Calculated properties

crystal	space group	system	functional	remark	result
bixbyite In2O3	Ia-3	C on O's site next to Ga on In's site, charge +3, spin 1/2, on the In site with 6 O at a mean 2.19 Å, about C1 symmetry, nucleus: In with 5 O at 2.08 to 2.19 Å, 4.11 Å from the atom with the most spin	DD-PBE0 on HSE06 geometries	probably depends on the cell's size	NQCC of ¹¹⁵In -187 MHz; N↑ − N↓ in the atom's Voronoi cell 0.075 electrons
monoclinic indium gallium zinc oxide	P2/m	W_In center, Ga and Zn ordered in rows, charge +2, spin 1/2, on the In site with 6 O at a mean 2.19 Å, about Ci symmetry, nucleus: In with 6 O at 2.13 to 2.29 Å, 3.35 Å from the atom with the most spin, mean of 2 alike	DFT-HSE06	sensitive to the k-mesh	NQCC of ¹¹⁵In 165 MHz; asymmetry parameter of the electric-field-gradient (EFG) tensor 0.45; N↑ − N↓ in the atom's Voronoi cell 0.016 electrons; s-orbital spin population in the atom's PAW sphere 0.013 electrons; Np↑ − Np↓ in the atom's PAW sphere 0.005 electrons; d-projected spin magnetization within the atom's PAW sphere 0.001 electrons